WF6 adsorbed on amorphous Si3N4 with 4.3 F and 4.3 NH per nm², coverage 0.86 per nm², reacted: split into WF5 (on N) and F (on Si), 1 W-F bond opened by r2SCAN+rVV10 (remark: not checked against measurements; one small patch, and a learned potential made the glass; the surface is metastable, as it has a lower form; other products may be lower) -> ΔE_ads, reactive, from the gas phase (exothermic < 0) -1.03 eV
MeOH adsorbed on Ge(111), with one Cl on each top Ge atom, undissociated, 0.80 molecules/nm² by r2SCAN+rVV10 -> shortest nonbonded H···Cl distance between adsorbate H and surface Cl 2.72 Å, largest adsorption-induced change in C-H bond length 0.002 Å, largest adsorption-induced change in O-H bond length 0.002 Å, largest adsorption-induced change in C-O bond length -0.001 Å
perovskite (BaZrO₃)_8 cell with Zr occupying 1 of the Ba positions and 1 more left vacant, lowest-energy arrangement found, fully relaxed cell, space group Pmm2, pseudocubic a ≤ b ≤ c by PBEsol on r2SCAN+rVV10 geometries (remark: not checked against measurements) -> mean Born dynamical charge of barium in the a direction 2.61 e, average Born effective charge of Ba along the b axis 2.75 e, average dynamical effective charge of barium in the c direction 2.78 e, mean Born dynamical charge of zirconium in the a direction 6.18 e, average Born effective charge of Zr along the b axis 5.83 e, average dynamical effective charge of zirconium in the c direction 5.23 e
an extra In atom in amorphous Ga2O3, charge +3, mean over cells' lowest sites by r2SCAN (remark: this method missed its lab check; a learned potential made the glass) -> dNN of In 2.08 Å
gas-phase silyl group transfer between SiH₃N(CH₃)₂ and Si₂Cl₆ producing CH₃N(CH₃)SiH₂SiCl₃ and SiHCl₃ by ωB97M-V//ωB97X-D3(BJ) (remark: not checked against measurements) -> H(products) − H(reactants) at 298 K -11.9 kJ mol⁻¹, ΔG_rxn (100 °C, 1 bar) -14.4 kJ mol⁻¹, ΔG_rxn (200 °C, 1 bar) -15.1 kJ mol⁻¹, ΔG_rxn (300 °C, 1 bar) -15.9 kJ mol⁻¹, ΔG_rxn (400 °C, 1 bar) -16.7 kJ mol⁻¹
a-In-Ga-O (cation ratio In:Ga = 1:2), Ga atom (neighbours O at 1.83, 1.89, 1.90 and 1.91 Å; H at 1.74 Å; nearest metal In at 2.90 Å; 1.74 Å from the defect) at interstitial H (charge -1; as H on metal; nearest metals Ga at 1.7 Å, In at 1.9 Å, In at 2.4 Å, Ga at 2.9 Å and Ga at 3.4 Å) by HSE06 ΔSCF on r2SCAN geometries (remark: not checked against measurements; a learned potential made the glass; usually not the lowest form at this charge; without the cell's charged background, about 0.2 eV higher per unit of positive charge) -> core-electron binding energy shift ΔCEBE of Ga 2p from the Ga mean in the defect-free film -0.46 eV
elementary step MoOCl₄(ads) + SiI₃(ads) → MoOCl₃(ads) + SiClI₃(ads) on Mo/Si-terminated tetragonal MoSi₂(110) by optB88-vdW//rev-vdW-DF2 (remark: this method puts whole depositions too far uphill) -> reaction energy relative to isolated adsorbed species, without coadsorbate interactions -0.27 eV
the reaction CH3CH2OH* → CH3CH2O* + H* on Pt(111) by RPBE//rev-vdW-DF2 (remark: not checked against measurements) -> reaction energy relative to isolated adsorbed species, without coadsorbate interactions 0.80 eV
hydroxylated wurtzite ZnO(0001) with 5.6 bridging OH/nm², reaction OH* + AcOH → OAc* + H2O (surface group's replacement), cell cross-section 1.08 nm² parallel to the surface by r2SCAN+rVV10 (remark: the polar slab has an unscreened field; the product isn't quite the equation's) -> new Zn-O bond length in the product 1.98 Å
the reaction SiBrCH3* → CH3* + SiBr* on Mo(110) by r2SCAN+rVV10//rev-vdW-DF2 (remark: not checked against measurements) -> reaction energy relative to isolated adsorbed species, without coadsorbate interactions -0.91 eV
wz-ZnO with Ce and compensating vacancies on 4.17% and 4.17% of the cation lattice sites, respectively, no applied stress, one SQS realization with cell contents Zn₄₄Ce₂O₄₈, uniformly poled (one domain) by r2SCAN+rVV10 (remark: this method missed its lab check) -> piezoelectric charge coefficient (d33) 11.7 pm/V, piezoelectric charge coefficient (d31) -6.3 pm/V, piezoelectric charge coefficient (d15) -15.4 pm/V, effective piezoelectric coefficient d33,f of a clamped film along c 5.45 pm/V
a 4-atom Mn cluster on bare RuAl(110), lowest form found, unreacted with the surface by r2SCAN+rVV10 (remark: this method missed its lab check; a larger cell may hold a lower, longer shape; the program warned about an electronic state; the slab's magnetism may be an artefact) -> average adatom–adatom binding energy per atom of the cluster, isolated-adatom reference (positive = attractive) 0.08 eV, single-atom removal energy, referenced to an isolated adatom on the surface -0.11 eV, average binding energy per atom of the supported cluster, free-atom reference (positive = bound) 3.57 eV, reaction energy for dissociation into adsorbed fragments of 2 and 2 atoms -0.16 eV
gas-phase ligand-exchange reaction IrCl₃ + AlH(CH₃)₂ → IrHCl₂ + Al(CH₃)₂Cl by ωB97X-D3(BJ) -> interatomic distance R(Ir-H) of the newly created bond in the first product 1.54 Å, Mayer's bond order for the new iridium-hydrogen bond in the first-listed product 0.98, Hirshfeld charge of Ir in the first product 0.21 e, r(Al–Cl) for the bond formed in the second product 2.11 Å, Al–Cl Mayer bond order in the second product (new bond) 1.14, Hirshfeld charge of the aluminum atom in the second product 0.58 e
transition state of the gas-phase protolysis Ta(N(CH3)2)5 + CH3OH → Ta(N(CH3)2)4(CH3O) + HN(CH3)2, on the singlet potential energy surface by ωB97X-D3(BJ) -> imaginary frequency magnitude 632 cm^-1, net Hirshfeld charge on the first reactant moiety -0.02 e
a free-standing (-111) film of 5 cation layers cut from monoclinic (P21/c) HfO2, with 1 HF taken up on each face per 44 Å² cell by one-shot HSE06 on r2SCAN+rVV10 orbitals and geometries (remark: this method missed its lab check; sensitive to the arrangement of H; the k-mesh can miss a band edge) -> E_vac − E_VBM(bulk) averaged over both surfaces 7.62 eV
gaseous Co(vtms)(CO)2(NO), name: dicarbonyl(nitrosyl)(vinyltrimethylsilane)cobalt by B2GP-PLYP-D3(BJ)//ωB97X-D3(BJ) (remark: not checked against measurements; an electronic state is unsure) -> vertical ionization energy 8.47 eV
solid C6H14S2Te (SMILES CC(C)S[Te]SC(C)C), molecular crystal in the P1̄ structure, primitive cell of 2 formula units by rev-vdW-DF2 (remark: this method missed its lab check on differences between like compounds) -> Δ_subE_ZPE -2.5 kJ mol⁻¹
wet-chemical oxidation of the silicon–germanium bond in Si(OH)₃–Ge(GeH₃)₃ (SiGe cluster model) by aqueous peracetic acid, 1 M etchant, +3 explicit H2O, multi-step oxidation by LC-ωPBE-D3(BJ)/SMD//B3LYP-D4 (remark: this method missed its lab check; the change with temperature is unreliable; ωB97M-V's barriers for Ge and SiGe are far above those from measured etch rates) -> log₁₀(k_TST/s⁻¹) per bond (80 °C, [etchant] = 1 M) -1.5
a-Ga-Zn-O (cation ratio Ga:Zn = 5:1), O atom (bonded to 2 Ga and 1 Zn; 3.93 Å from the defect) at an O vacancy holding one H (charge +1; as H on metal; the missing O was bonded to 3 Ga; nearest metals Ga at 1.9 Å, Ga at 2.0 Å, Ga at 2.1 Å, Ga at 3.0 Å and Ga at 3.5 Å) by r2SCAN (remark: such values missed their lab check; a learned potential made the glass; the sign means little, as η is near 1) -> ¹⁷O C_Q 4.45 MHz, asymmetry parameter η of the electric field gradient tensor 0.99
aqueous conversion of [Ce(C6H5O7)(OH)(H2O)4]⁻ (distorted dodecahedral, doublet, ligand bound by 1 alcohol OH and 2 carboxyl O, protonated at coordinated alcohol O) to [Ce(C6H5O7)(OH)(H2O)3]⁻ (pentagonal bipyramidal, doublet, ligand bound by 1 alcohol OH and 2 carboxyl O, protonated at coordinated alcohol O), balanced by liquid water; ligand, in any protonation state: citrate by r2SCAN-D4/SMD//B3LYP-D4 with no outer waters (remark: not checked against measurements; Ce's f orbital was held fixed, which can move it by several kJ/mol) -> standard Gibbs energy change at 25 °C -4.6 kJ mol⁻¹
α-Al₂O₃ (space group R3̄c), Ga(Al)–Zn(Al), charge 0, spin 1/2, about C1 symmetry, nucleus: O with 2 Al at 1.81 to 1.89 Å, 1 Zn at 1.91 Å and 1 Ga at 2.01 Å, 4.1 Å from the atom with the most spin by HSE06 (remark: HSE06, which gave the structure, may spread the hole too far) -> PAW-sphere p spin population of the atom 0.040 electrons
post-reaction complex of the gas-phase protolysis Hf(N(CH₃)₂)4 + CH₃OH → Hf(N(CH₃)₂)3(CH₃O) + HN(CH₃)₂, spin multiplicity 1 by r2SCAN-D4//ωB97X-D3(BJ) (remark: not checked against measurements) -> relative enthalpy at 298 K (vs. separated reactants) -135.9 kJ mol⁻¹
interstitial Ag in amorphous Al₃O₃N, charge state 0, averaged over the lowest-energy site in each cell by HSE06 on r2SCAN geometries (remark: not checked against measurements; a learned potential made the glass) -> formation energy with μ_Ag set to the energy of an isolated Ag atom 0.70 eV
non-crystalline In–Ga–Zn oxide with [In]:[Ga]:[Zn] = 4:1:1, In atom (bonded to 6 O; 2.60 Å from the defect) at interstitial H (charge +1; as a hydroxyl; nearest metals In at 2.5 Å, In at 2.6 Å, In at 2.6 Å, In at 2.7 Å and Ga at 2.8 Å) by HSE06 on r2SCAN geometries (remark: such values missed their lab check, which had only other elements; a learned potential made the glass) -> ¹¹⁵In quadrupolar coupling constant C_Q -75 MHz
gas-phase silylation Ti(CH3)2Cp2 + SiH4 → Ti(SiH3)(CH3)Cp2 + CH4 by PBE0-D3(BJ)//ωB97X-D3(BJ) (remark: not checked against measurements) -> H(products) − H(reactants) at 298 K -73.6 kJ mol⁻¹
gas-phase reaction [GaCl2(OAc)]2 → 2 GaCl2(OAc) by a collision-limit estimate on PBE0-D3(BJ) (remark: not checked against measurements) -> upper bound on log10(k∞/s⁻¹) at 200 °C 8.1, upper bound on log10(k∞/s⁻¹) at 300 °C 10.1, upper bound on log10(k∞/s⁻¹) at 400 °C 11.5
cubic Y2O3 (space group Ia-3), Zr on Y's site next to a vacancy of O, charge 0, spin 1/2, on the Y site with 6 O at a mean 2.28 Å, about C1 symmetry, nucleus: Zr with 5 O at 2.08 to 2.32 Å, part of the defect and with the most spin by r2SCAN on HSE06 geometries -> ⁹¹Zr quadrupole coupling constant CQ -62.1 MHz, ∫(ρ↑ − ρ↓) dV over the atom's Voronoi cell 0.154 electrons
fourth transition state in the aqueous cleavage of the Si-N bond of Si(NH₂)(OH)₂-NHSiH₃ (a cluster model of silicon nitride) by water (helped by NH₃), 3 further explicit waters, etchant at 1 mol/L, associative path; at this point: H transfer by B3LYP-D4/C-PCM -> d(Si–N) for the bond to the leaving group 2.036 Å, imaginary frequency magnitude 688 cm^-1
initially bare tetragonal SrTiO3(001), TiO2-ended, after replacing 2.5 O per nm² by S, reaction O(surface) + H2S(g) → S(surface) + H2O(g), simulation cell with a 1.21 nm² cross-section parallel to the surface by RPBE//r2SCAN+rVV10 (remark: not checked against measurements; a rebuilt layer, which a real surface needn't reach) -> cumulative average reaction energy up to this coverage, starting from zero -0.86 eV, mean energy of reaction for raising the coverage from 0.8 per nm² to this value -1.44 eV
alpha-Ga2O3 (space group R-3c), interstitial Al, charge +3, no free-carrier scattering, 1e20 defects/cm³ by HSE06 (partly with r2SCAN force constants) + T-matrix and Boltzmann transport (remark: the same calculation in r2SCAN missed its lab check on dopants that give free carriers; the defect's scattering is probably a little low) -> lattice thermal conductivity perpendicular to the c axis at room temperature 10.5 W/m-K, c-axis lattice thermal conductivity κL at room temperature 11.9 W/m-K
the product complex of the gas-phase ligand exchange Nb(CH3)3F2 + Al(CH3)3 → Nb(CH3)4F + Al(CH3)2F, singlet by PBE0-D3(BJ)//ωB97X-D3(BJ) (remark: not checked against measurements) -> relative enthalpy at 298 K (vs. separated reactants) -74.9 kJ mol⁻¹
a single Zr adatom at an A step (with a square microfacet) of Ru(0001) by PBEsol -> nearest-neighbor Ru distance at the step foot 2.58 Å, Bader charge at the foot of the step 1.23 e, absolute Hirshfeld spin moment at the foot of the step 0.00 μB